Relaxed structures from a DFT study of interstitial H near the interface of orthorhombic Hf0.5Zr0.5O2(100) on amorphous Al2O3

They can include metastable forms and reference structures, such as a clean host or a free molecule. Learned potentials proposed many of the starting structures, and made any amorphous part.

A periodic cell (Al54HHf25O181Zr25, charge -1), relaxed in r2SCAN:
286
Lattice="11.3069 0 0 0.0483 11.343 0 0 0 24.4208" pbc="T T T"
O 6.172 1.604 0.044
O 8.59 6.128 0.144
O 3.597 8.181 0.119
O 7.492 8.713 0.136
O 4.458 10.791 0.1
O 1.34 3.404 0.167
O 4.682 4.487 0.206
O 10.069 10.078 0.37
O 11.104 6.45 0.516
O 1.792 10.971 0.531
O 9.061 2.197 0.572
Zr 6.421 11.102 0.913
Zr 4.127 6.383 1.048
Zr 1.902 1.646 1.129
Zr 8.844 4.247 1.124
Zr 11.094 8.318 1.225
Hf 5.538 3.044 1.43
Hf 1.051 5.071 1.421
Hf 9.882 0.605 1.542
Hf 7.528 7.211 1.501
Hf 3.246 9.732 1.463
O 3.78 1.828 1.79
O 8.163 10.948 1.958
O 10.625 4.068 2.087
O 1.547 8.585 2.062
O 5.915 6.151 2.225
O 9.431 7.915 2.408
O 0.411 1.132 2.494
O 7.302 3.408 2.534
O 2.789 5.631 2.526
O 5.09 10.208 2.466
O 6.064 1.218 2.674
O 3.866 7.992 2.73
O 1.62 3.393 2.775
O 8.354 5.669 2.794
O 10.584 10.249 2.849
O 0.371 6.407 3.101
O 7.091 8.53 3.11
O 2.645 10.938 3.12
O 9.397 1.738 3.237
O 4.873 3.924 3.209
Zr 4.355 0.642 3.708
Zr 8.803 9.653 3.697
Zr 11.137 2.89 3.777
Zr 2.115 7.426 3.787
Zr 6.583 5.121 3.862
Hf 7.556 1.835 4.059
Hf 3.068 4.079 4.104
Hf 9.873 6.36 4.066
Hf 5.324 8.658 4.083
Hf 0.803 10.896 4.093
O 3.167 2.014 4.611
O 0.945 8.86 4.643
O 7.704 11.109 4.61
O 9.996 4.331 4.667
O 5.447 6.613 4.696
O 0.146 1.275 5.131
O 2.416 5.818 5.127
O 9.213 8.088 5.083
O 4.686 10.393 5.118
O 6.943 3.524 5.186
O 5.8 1.304 5.357
O 1.308 3.548 5.4
O 8.094 5.823 5.388
O 3.555 8.125 5.373
O 10.354 10.367 5.414
O 8.83 2.012 5.83
O 4.35 4.279 5.838
O 11.128 6.559 5.806
O 6.619 8.845 5.804
O 2.085 11.075 5.83
Zr 1.96 1.784 6.404
Zr 8.751 4.074 6.421
Zr 4.233 6.361 6.408
Zr 11.006 8.63 6.392
Zr 6.512 10.905 6.386
Hf 9.983 0.611 6.717
Hf 5.507 2.868 6.746
Hf 0.967 5.139 6.724
Hf 7.756 7.415 6.71
Hf 3.272 9.7 6.735
O 3.802 1.706 7.282
O 10.587 3.975 7.303
O 6.086 6.236 7.258
O 1.546 8.578 7.282
O 8.321 10.804 7.295
O 0.462 1.102 7.732
O 2.74 5.651 7.709
O 7.274 3.402 7.796
O 9.524 7.944 7.758
O 5.066 10.191 7.793
O 6.163 1.147 8.032
O 1.627 3.377 8.04
O 8.449 5.661 8.009
O 3.916 7.949 7.986
O 10.66 10.194 8.008
O 0.381 6.295 8.442
O 9.402 1.754 8.47
O 4.92 3.958 8.5
O 7.168 8.492 8.453
O 2.701 10.801 8.488
Zr 6.635 5.145 9.046
Zr 2.128 7.396 8.99
Zr 4.421 0.567 9.055
Zr 11.117 2.839 9.059
Zr 8.85 9.722 9.082
Hf 9.875 6.417 9.339
Hf 0.834 10.815 9.288
Hf 7.613 1.86 9.448
Hf 3.117 3.971 9.361
Hf 5.398 8.567 9.407
O 5.365 6.516 9.826
O 3.223 1.947 9.914
O 0.935 8.812 9.906
O 10.175 4.414 10.019
O 7.708 11.176 9.964
O 2.439 5.708 10.229
O 0.212 1.174 10.308
O 7.026 3.591 10.432
O 9.269 8.123 10.425
O 4.748 10.32 10.495
O 8.102 5.864 10.593
O 3.513 8.039 10.629
O 10.302 10.43 10.591
O 1.352 3.432 10.671
O 5.763 1.359 10.759
O 6.785 8.88 11.004
O 8.951 2.055 11.099
O 11.113 6.68 11.12
O 2.116 10.896 11.168
O 4.399 4.222 11.258
Zr 1.923 1.537 11.539
Zr 4.095 6.243 11.638
Zr 11.035 8.782 11.644
Zr 8.652 4.145 11.726
Hf 0.769 5.09 11.672
Zr 6.522 10.854 11.728
Hf 7.88 7.407 11.994
Hf 3.386 9.518 12.079
Hf 10.024 0.632 12.184
Hf 5.425 2.757 12.33
O 5.91 6.846 12.309
O 10.582 4.118 12.614
O 2.239 5.812 12.749
O 8.448 10.626 12.669
O 3.434 2.043 12.754
O 1.484 8.514 12.776
O 0.459 1.676 12.933
O 7.234 3.359 13.111
O 5.192 9.768 13.129
O 11.13 10.371 13.103
O 8.318 5.7 13.197
O 9.7 8.053 13.166
O 6.07 0.907 13.251
O 3.791 7.677 13.319
O 9.405 1.804 13.737
O 2.868 10.455 13.85
Al 10.932 2.95 13.947
Al 5.584 7.863 13.854
O 7.378 8.269 13.855
Al 2.134 7.171 14.005
Al 8.689 9.505 14.091
O 4.439 3.76 14.21
Al 1.207 9.911 14.194
Al 2.938 2.78 14.315
O 1.303 3.66 14.494
Al 8.224 2.926 14.599
O 5.858 6.206 14.738
O 0.328 6.358 14.652
Al 7.586 5.826 14.834
Al 10.165 7.314 14.811
Al 6.501 0.444 14.884
Al 4.209 10.091 14.998
O 9.852 3.679 15.172
Al 4.544 5.174 15.238
O 2.893 5.908 15.251
O 1.676 8.438 15.264
O 7.836 10.598 15.257
O 5.192 8.623 15.443
O 10.037 9.038 15.424
O 2.734 1.644 15.513
Al 1.273 5.12 15.502
O 7.192 1.862 15.558
O 0.751 10.946 15.639
O 5.115 0.02 15.843
O 7.577 4.324 15.798
O 8.894 6.59 15.811
Al 1.767 0.741 16.545
O 3.183 10.079 16.51
Al 10.999 9.959 16.61
Al 9.204 4.248 16.767
Al 6.072 8.278 16.943
Al 2.26 8.662 16.941
O 4.616 4.906 16.986
Al 8.235 10.402 16.968
H 10.662 4.825 17.156
Al 7.335 2.045 17.285
O 1.488 5.16 17.273
O 7.826 8.756 17.337
O 9.048 2.501 17.411
O 6.571 6.65 17.381
O 9.846 10.998 17.44
Al 4.363 11.072 17.517
O 0.542 1.441 17.695
Al 3.171 5.668 17.677
O 7.321 0.34 17.809
Al 6.313 4.879 17.826
Al 8.414 7.013 17.792
O 3.144 7.42 17.797
O 0.705 9.111 17.791
O 5.267 9.473 17.92
O 2.804 0.626 17.986
Al 10.173 1.341 18.11
O 8.405 5.149 18.147
O 6.373 3.113 18.179
O 10.236 7.083 18.27
Al 0.162 5.73 18.433
O 5.067 0.315 19.045
Al 1.635 1.132 19.223
Al 11.321 8.245 19.285
O 1.168 6.899 19.417
Al 6.884 0.094 19.516
O 3.206 5.4 19.45
O 5.966 5.025 19.6
Al 4.937 9.255 19.607
O 10.72 4.7 19.702
O 7.875 7.021 19.748
O 10.191 2.004 19.792
O 1.621 2.896 19.776
Al 2.995 7.282 19.823
O 3.161 9.245 19.832
O 4.904 7.538 19.931
Al 8.934 5.133 19.974
O 0.535 11.182 19.976
O 9.836 8.907 20.12
O 8.679 0.103 20.168
O 4.412 2.852 20.287
Al 6.259 3.372 20.255
Al 3.027 3.895 20.297
Al 6.239 6.534 20.34
Al 11.302 3.21 20.406
O 8.138 3.632 20.358
O 6.366 9.992 20.363
Al 4.434 1.107 20.473
O 6.761 1.599 20.453
O 2.736 0.596 20.593
Al 10.236 10.599 20.642
Al 8.569 1.909 20.681
Al 2.011 10.262 20.75
O 0.832 8.884 20.941
Al 8.853 7.752 21.129
O 9.238 6.025 21.54
O 2.973 7.193 21.832
O 4.986 0.304 21.992
O 2.475 4.292 21.979
O 0.147 2.767 22.119
O 6.376 6.31 22.079
O 7.721 8.766 22.075
Al 6.314 10.299 22.108
O 6.135 3.586 22.173
O 0.415 6.34 22.433
Al 0.243 8.109 22.391
O 2.738 10.105 22.43
O 10.322 10.549 22.399
O 8.674 2.044 22.459
O 5.265 8.92 22.592
Al 2.078 5.902 22.66
Al 3.559 8.568 22.816
Al 1.725 2.969 22.916
O 9.838 7.99 22.895
Al 3.61 0.147 23.103
Al 6.561 7.808 23.13
Al 7.122 2.52 23.232
Al 10.008 6.01 23.269
O 2.694 1.607 23.405
Al 10.135 2.465 23.445
Al 6.022 4.999 23.353
Al 8.837 9.596 23.412
O 7.42 10.89 23.399
O 9.998 4.236 23.755
O 0.801 8.915 23.824
Al 0.251 10.668 23.808
O 11.143 1.083 24.213
O 5.903 6.696 24.343
O 7.098 3.94 24.39
O 2.388 5.842 24.385

A periodic cell (Al54HHf25O181Zr25, charge +1), relaxed in HSE06:
286
Lattice="11.3069 0 0 0.0483 11.343 0 0 0 24.4208" pbc="T T T"
O 7.107 3.956 0.048
O 6.201 1.593 0.095
O 3.614 8.175 0.117
O 7.524 8.683 0.117
O 4.475 10.788 0.099
O 1.374 3.39 0.17
O 4.7 4.493 0.238
O 8.622 6.102 0.169
O 10.071 10.073 0.396
O 8.999 2.186 0.517
O 11.13 6.455 0.533
O 1.795 10.982 0.538
Zr 6.415 11.096 0.922
Zr 1.905 1.633 1.125
Zr 8.867 4.242 1.141
Zr 4.139 6.382 1.053
Zr 11.098 8.317 1.226
Hf 1.07 5.06 1.417
Hf 9.871 0.611 1.547
Hf 5.534 3.036 1.46
Hf 7.55 7.205 1.499
Hf 3.241 9.728 1.452
O 3.771 1.823 1.815
O 8.152 10.958 1.972
O 10.64 4.055 2.092
O 1.532 8.601 2.083
O 5.922 6.182 2.243
O 9.446 7.917 2.419
O 0.413 1.138 2.493
O 2.792 5.641 2.53
O 5.082 10.21 2.464
O 7.301 3.41 2.558
O 6.05 1.215 2.703
O 3.853 7.996 2.734
O 1.621 3.398 2.792
O 8.362 5.665 2.803
O 10.559 10.277 2.872
O 0.382 6.402 3.119
O 7.098 8.544 3.102
O 2.648 10.939 3.125
O 9.398 1.768 3.218
O 4.878 3.948 3.22
Zr 4.341 0.632 3.706
Zr 8.792 9.647 3.688
Zr 11.143 2.884 3.769
Zr 2.11 7.422 3.781
Zr 6.588 5.122 3.852
Hf 7.556 1.833 4.055
Hf 3.067 4.083 4.107
Hf 9.883 6.356 4.071
Hf 5.323 8.649 4.07
Hf 0.803 10.887 4.092
O 3.191 2.022 4.637
O 7.738 11.111 4.638
O 10.018 4.33 4.678
O 5.463 6.616 4.715
O 0.96 8.854 4.667
O 0.16 1.275 5.124
O 2.422 5.823 5.14
O 9.224 8.091 5.082
O 4.697 10.386 5.117
O 6.944 3.523 5.173
O 5.811 1.29 5.369
O 1.317 3.549 5.422
O 8.105 5.815 5.394
O 3.562 8.117 5.379
O 10.384 10.36 5.445
O 8.854 2.025 5.824
O 4.351 4.3 5.844
O 11.134 6.563 5.837
O 6.634 8.86 5.798
O 2.1 11.086 5.834
Zr 1.957 1.778 6.391
Zr 8.755 4.06 6.393
Zr 4.232 6.357 6.392
Zr 11.008 8.619 6.394
Zr 6.52 10.894 6.368
Hf 9.987 0.604 6.709
Hf 5.495 2.867 6.719
Hf 0.968 5.136 6.732
Hf 7.759 7.419 6.69
Hf 3.265 9.692 6.721
O 3.782 1.724 7.312
O 10.579 4.006 7.325
O 6.083 6.256 7.258
O 1.537 8.583 7.32
O 8.317 10.832 7.328
O 0.46 1.101 7.722
O 7.256 3.406 7.738
O 2.734 5.666 7.739
O 9.519 7.932 7.744
O 5.056 10.201 7.793
O 6.143 1.146 8.029
O 8.438 5.665 8.017
O 3.913 7.952 7.99
O 10.646 10.185 8.042
O 1.614 3.384 8.062
O 7.182 8.524 8.447
O 9.419 1.774 8.471
O 4.91 3.982 8.489
O 0.383 6.284 8.532
O 2.706 10.8 8.499
Zr 4.392 0.588 9.039
Zr 11.12 2.845 9.039
Zr 6.617 5.146 8.998
Zr 2.139 7.388 8.997
Zr 8.851 9.702 9.07
Hf 9.85 6.35 9.322
Hf 0.842 10.796 9.279
Hf 7.61 1.83 9.368
Hf 3.108 3.992 9.36
Hf 5.383 8.617 9.356
O 5.428 6.564 9.821
O 0.936 8.768 9.937
O 3.213 1.96 9.956
O 10.081 4.347 10.014
O 7.752 11.182 9.99
O 0.239 1.178 10.268
O 7.095 3.579 10.306
O 2.423 5.722 10.287
O 9.374 8.084 10.38
O 4.771 10.35 10.504
O 8.087 5.87 10.623
O 3.566 8.065 10.641
O 10.321 10.454 10.649
O 5.766 1.371 10.715
O 1.341 3.44 10.729
O 6.823 8.937 10.976
O 8.936 2.034 11.149
O 4.409 4.253 11.2
O 2.108 10.893 11.188
Zr 1.873 1.517 11.534
O 11.075 6.548 11.547
Zr 8.648 4.066 11.612
Zr 4.207 6.304 11.599
Zr 11.106 8.823 11.678
Zr 6.526 10.904 11.714
Hf 1.07 5.01 11.931
Hf 7.858 7.504 11.896
Hf 3.428 9.538 12.121
Hf 9.989 0.588 12.192
Hf 5.32 2.743 12.24
O 5.974 6.838 12.355
O 10.51 4.359 12.734
O 8.456 10.649 12.736
O 3.419 1.972 12.75
O 2.586 5.876 12.773
O 1.552 8.529 12.769
O 0.329 1.69 12.893
O 7.085 3.503 12.948
O 9.694 8.086 13.047
O 5.264 9.81 13.147
O 11.155 10.366 13.135
O 6.113 0.969 13.211
O 8.542 5.805 13.2
Al 10.268 6.32 13.231
O 3.859 7.764 13.405
O 9.38 2.152 13.839
Al 10.967 3.043 13.934
O 1.418 3.843 13.863
Al 5.637 7.828 13.911
O 7.435 8.144 13.89
O 2.891 10.439 13.896
Al 2.158 7.165 14.027
Al 2.92 2.862 14.204
O 4.438 3.763 14.159
O 0.426 6.258 14.205
Al 8.676 9.464 14.155
Al 1.228 9.884 14.232
Al 7.885 2.885 14.39
Al 7.68 5.963 14.801
O 5.904 6.109 14.781
Al 6.374 0.404 14.865
Al 4.214 9.971 15.041
Al 4.476 5.161 15.208
O 7.656 10.557 15.231
O 2.762 5.814 15.343
O 1.595 8.384 15.276
O 8.102 4.316 15.413
Al 1.004 4.998 15.389
O 7.005 1.895 15.488
O 2.316 2.073 15.539
O 5.289 8.565 15.498
O 10.81 3.954 15.556
O 9.745 9.281 15.61
H 9.274 7.621 15.732
O 0.778 10.946 15.658
O 4.971 0.037 15.803
O 8.868 6.743 15.915
Al 1.665 0.877 16.526
O 3.214 9.941 16.524
Al 10.988 9.987 16.636
Al 9.365 4.07 16.663
Al 2.194 8.629 16.95
Al 8.331 10.27 16.861
O 4.433 4.886 16.957
Al 6.103 8.194 17.04
Al 7.352 1.991 17.199
O 9.104 2.389 17.216
O 1.156 5.272 17.212
O 7.807 8.675 17.438
Al 2.919 5.664 17.51
O 6.599 6.492 17.459
Al 4.331 11.011 17.505
O 9.857 10.975 17.538
O 7.373 0.293 17.725
O 0.507 1.439 17.754
Al 8.49 6.924 17.847
O 3.085 7.383 17.778
O 0.7 9.144 17.816
O 2.785 0.623 17.871
O 6.475 3.246 17.883
Al 5.933 4.869 17.917
O 5.271 9.431 17.942
O 8.951 5.098 18.03
Al 10.143 1.283 18.151
O 10.297 7.143 18.365
Al 0.206 5.858 18.619
O 5.087 0.343 18.965
Al 1.657 1.082 19.196
O 3.093 5.336 19.314
Al 0.04 8.336 19.34
Al 6.908 0.088 19.436
O 1.215 6.995 19.508
Al 4.968 9.211 19.629
O 5.856 4.944 19.681
O 7.952 6.829 19.744
O 10.148 2.079 19.76
O 1.659 2.827 19.779
O 10.846 4.701 19.772
Al 3.041 7.245 19.782
O 4.967 7.475 19.885
O 3.2 9.192 19.866
Al 9.043 5.116 19.978
O 0.539 11.198 20.015
O 8.694 0.139 20.158
O 9.831 8.916 20.171
O 6.77 1.633 20.345
O 4.435 2.843 20.335
O 8.113 3.687 20.343
Al 3.032 3.875 20.265
O 6.374 10.02 20.346
Al 4.48 1.085 20.432
Al 0.051 3.161 20.412
Al 6.281 6.462 20.363
O 2.795 0.534 20.512
Al 6.26 3.382 20.471
Al 8.558 1.941 20.66
Al 10.229 10.611 20.676
Al 2.05 10.247 20.765
O 0.827 8.936 20.991
Al 8.902 7.71 21.159
O 9.316 6 21.565
O 3.03 7.166 21.825
O 5.014 0.308 21.973
O 2.485 4.29 21.953
O 7.733 8.727 22.047
O 0.181 2.738 22.125
O 6.413 6.267 22.097
Al 6.329 10.297 22.096
O 6.199 3.536 22.285
O 8.704 2.064 22.43
Al 0.258 8.118 22.422
O 2.777 10.101 22.436
O 10.298 10.557 22.432
O 0.455 6.359 22.463
O 5.291 8.902 22.567
Al 2.114 5.9 22.659
Al 3.588 8.555 22.806
Al 1.76 2.968 22.916
O 9.853 7.983 22.916
Al 3.646 0.147 23.095
Al 6.583 7.793 23.124
Al 10.053 6 23.297
O 2.71 1.593 23.4
Al 7.244 2.506 23.372
Al 10.163 2.463 23.433
Al 6.049 4.99 23.415
Al 8.843 9.584 23.413
O 7.417 10.865 23.408
O 10.033 4.224 23.785
Al 0.238 10.673 23.828
O 0.803 8.932 23.85
O 11.135 1.089 24.241
O 5.919 6.69 24.35
O 2.418 5.826 24.388

A periodic cell (Al54HHf25O181Zr25, charge +1), relaxed in HSE06:
286
Lattice="11.3069 0 0 0.0483 11.343 0 0 0 24.4208" pbc="T T T"
O 7.111 3.959 0.049
O 6.201 1.595 0.093
O 3.616 8.17 0.117
O 7.535 8.671 0.108
O 4.484 10.774 0.094
O 1.382 3.389 0.173
O 4.7 4.49 0.233
O 8.628 6.101 0.173
O 10.074 10.069 0.394
O 8.985 2.184 0.501
O 11.135 6.46 0.517
O 1.807 10.986 0.523
Zr 6.411 11.109 0.941
Zr 1.909 1.634 1.134
Zr 8.865 4.243 1.149
Zr 4.143 6.38 1.055
Zr 11.101 8.313 1.237
Hf 1.073 5.063 1.416
Hf 5.536 3.04 1.463
Hf 7.554 7.208 1.506
Hf 3.246 9.729 1.458
Hf 9.868 0.614 1.551
O 3.776 1.826 1.809
O 8.153 10.958 1.965
O 10.643 4.057 2.085
O 1.537 8.611 2.079
O 5.924 6.187 2.24
O 9.446 7.921 2.422
O 0.413 1.142 2.491
O 2.792 5.646 2.522
O 5.084 10.218 2.464
O 7.303 3.414 2.561
O 6.052 1.22 2.705
O 3.855 8.002 2.736
O 1.621 3.404 2.79
O 8.362 5.669 2.804
O 10.555 10.286 2.873
O 0.378 6.421 3.098
O 7.099 8.55 3.101
O 2.648 10.951 3.116
O 9.396 1.776 3.213
O 4.879 3.955 3.216
Zr 4.344 0.636 3.717
Zr 8.793 9.653 3.702
Zr 11.143 2.892 3.775
Zr 2.111 7.429 3.785
Zr 6.588 5.128 3.86
Hf 7.558 1.843 4.07
Hf 3.07 4.086 4.109
Hf 9.884 6.366 4.075
Hf 5.327 8.65 4.082
Hf 0.803 10.895 4.095
O 3.192 2.026 4.632
O 7.735 11.119 4.634
O 10.019 4.34 4.674
O 5.464 6.619 4.714
O 0.961 8.864 4.659
O 0.157 1.283 5.125
O 2.42 5.828 5.126
O 9.222 8.101 5.088
O 4.697 10.39 5.115
O 6.943 3.534 5.183
O 5.813 1.297 5.374
O 1.319 3.55 5.413
O 8.107 5.826 5.398
O 3.565 8.121 5.382
O 10.385 10.369 5.444
O 8.853 2.037 5.826
O 4.354 4.304 5.84
O 11.138 6.577 5.815
O 6.636 8.863 5.802
O 2.101 11.096 5.829
Zr 1.956 1.787 6.395
Zr 8.752 4.078 6.41
Zr 4.234 6.361 6.401
Zr 11.009 8.629 6.397
Zr 6.514 10.899 6.378
Hf 9.986 0.617 6.715
Hf 5.497 2.876 6.735
Hf 0.965 5.145 6.721
Hf 7.762 7.421 6.714
Hf 3.259 9.697 6.729
O 3.783 1.73 7.305
O 10.58 4.001 7.312
O 6.08 6.267 7.269
O 1.535 8.594 7.307
O 8.316 10.84 7.319
O 0.46 1.116 7.729
O 2.731 5.671 7.715
O 7.262 3.414 7.758
O 9.526 7.952 7.76
O 5.048 10.209 7.791
O 6.142 1.154 8.038
O 8.439 5.68 8.03
O 3.902 7.957 7.999
O 10.648 10.206 8.038
O 1.612 3.395 8.056
O 9.414 1.774 8.482
O 4.908 3.993 8.491
O 0.383 6.296 8.473
O 7.177 8.54 8.456
O 2.697 10.814 8.497
Zr 4.384 0.592 9.037
Zr 11.12 2.86 9.04
Zr 6.625 5.149 9.02
Zr 2.128 7.387 8.999
Zr 8.854 9.717 9.062
Hf 0.836 10.818 9.291
Hf 7.61 1.84 9.393
Hf 3.1 4.009 9.36
Hf 9.889 6.38 9.361
Hf 5.378 8.604 9.373
O 5.419 6.561 9.836
O 3.2 1.974 9.94
O 0.945 8.804 9.926
O 10.069 4.351 9.992
O 7.732 11.172 9.986
O 2.456 5.74 10.25
O 0.214 1.197 10.292
O 7.056 3.574 10.343
O 9.303 8.117 10.405
O 4.752 10.351 10.502
O 8.086 5.859 10.634
O 10.33 10.436 10.646
O 5.747 1.36 10.719
O 1.321 3.486 10.734
O 3.551 8.073 10.654
O 6.765 8.91 11.014
O 8.911 2.023 11.169
O 4.395 4.25 11.213
O 11.109 6.601 11.241
O 2.105 10.928 11.195
Zr 1.877 1.566 11.527
Zr 8.675 4.097 11.638
Zr 4.142 6.29 11.608
Zr 11.079 8.758 11.645
Zr 6.509 10.895 11.702
Hf 0.867 5.07 11.92
Hf 7.838 7.468 11.913
Hf 3.397 9.558 12.104
Hf 10.008 0.586 12.176
Hf 5.35 2.759 12.219
O 5.951 6.783 12.367
O 3.442 1.966 12.742
O 10.486 4.129 12.654
O 2.455 5.895 12.736
O 8.434 10.67 12.703
O 1.521 8.523 12.769
O 0.373 1.609 12.928
O 7.117 3.486 12.979
O 9.666 8.111 13.111
O 6.157 0.969 13.212
O 5.203 9.854 13.179
O 11.086 10.315 13.161
O 8.535 5.783 13.267
O 3.842 7.732 13.405
O 7.377 8.249 13.819
O 9.41 2.012 13.9
Al 10.977 2.963 13.935
O 1.397 3.816 13.906
Al 5.626 7.79 13.894
O 2.852 10.421 13.902
Al 2.13 7.159 14.007
O 4.426 3.772 14.15
Al 9.935 6.623 14.087
Al 8.654 9.496 14.069
Al 2.918 2.852 14.19
O 0.33 6.23 14.223
Al 1.193 9.868 14.208
Al 7.904 2.766 14.374
Al 6.393 0.354 14.844
O 5.888 6.083 14.796
Al 7.62 5.78 14.86
Al 4.218 9.955 14.995
Al 4.44 5.157 15.199
O 2.735 5.811 15.328
O 1.554 8.364 15.276
O 7.753 10.557 15.252
Al 0.997 4.949 15.37
O 7.002 1.831 15.505
O 8.076 4.175 15.457
O 5.287 8.534 15.481
O 2.367 2.055 15.551
O 10.794 3.905 15.556
O 9.008 6.669 15.639
O 9.875 9.161 15.578
O 0.769 10.946 15.648
H 9.616 8.239 15.832
O 5.052 11.33 15.8
Al 1.674 0.872 16.515
O 3.233 9.913 16.507
Al 9.38 4.003 16.669
Al 11.037 10.022 16.687
Al 2.204 8.611 16.929
Al 8.237 10.31 16.941
O 4.43 4.903 16.953
Al 6.122 8.155 16.994
Al 7.333 1.992 17.202
O 1.151 5.244 17.201
O 9.088 2.347 17.277
O 7.86 8.629 17.344
O 6.682 6.447 17.377
Al 2.906 5.654 17.508
O 9.814 10.942 17.506
Al 4.337 10.981 17.49
O 0.481 1.377 17.747
O 7.314 0.295 17.754
Al 8.537 6.9 17.814
O 3.088 7.372 17.769
O 0.733 9.159 17.833
O 2.783 0.596 17.865
O 6.446 3.231 17.894
Al 5.93 4.86 17.906
O 5.336 9.409 17.924
O 9.009 5.101 17.992
Al 10.124 1.239 18.211
O 10.319 7.172 18.296
Al 0.198 5.855 18.59
O 5.058 0.286 18.998
Al 1.645 1.069 19.185
O 3.099 5.333 19.309
Al 0.056 8.335 19.342
Al 6.891 0.098 19.47
O 1.214 6.985 19.486
Al 4.992 9.219 19.614
O 5.863 4.95 19.668
O 7.976 6.813 19.717
O 10.176 2.098 19.783
O 1.663 2.826 19.75
O 10.85 4.718 19.773
Al 3.052 7.241 19.774
O 3.218 9.19 19.848
O 4.992 7.475 19.856
Al 9.05 5.119 19.985
O 0.525 11.176 19.991
O 8.733 0.161 20.084
O 9.835 8.905 20.157
O 4.438 2.832 20.325
O 8.112 3.691 20.315
Al 3.035 3.868 20.255
Al 4.447 1.074 20.442
O 6.783 1.634 20.354
Al 0.073 3.184 20.421
Al 6.298 6.462 20.362
O 6.403 10.01 20.358
O 2.765 0.534 20.514
Al 6.26 3.381 20.47
Al 8.574 1.959 20.653
Al 10.232 10.6 20.677
Al 2.058 10.233 20.759
O 0.835 8.924 20.986
Al 8.916 7.705 21.171
O 9.315 5.992 21.569
O 3.039 7.162 21.809
O 2.492 4.285 21.941
O 4.999 0.294 21.967
O 7.739 8.714 22.043
O 0.197 2.748 22.128
O 6.425 6.26 22.089
Al 6.318 10.291 22.111
O 6.215 3.533 22.282
O 8.717 2.068 22.418
Al 0.27 8.111 22.426
O 2.783 10.088 22.426
O 10.293 10.557 22.427
O 0.463 6.353 22.45
O 5.295 8.886 22.561
Al 2.122 5.896 22.651
Al 3.594 8.545 22.809
Al 1.773 2.97 22.924
O 9.861 7.981 22.901
Al 3.638 0.137 23.108
Al 6.593 7.783 23.125
Al 10.06 5.997 23.307
O 2.72 1.594 23.395
Al 7.266 2.503 23.387
Al 10.171 2.465 23.434
Al 6.052 4.986 23.416
Al 8.841 9.581 23.42
O 7.417 10.861 23.404
O 10.036 4.222 23.786
O 0.806 8.934 23.849
Al 0.238 10.672 23.832
O 11.132 1.089 24.239
O 5.921 6.682 24.341
O 2.423 5.823 24.377
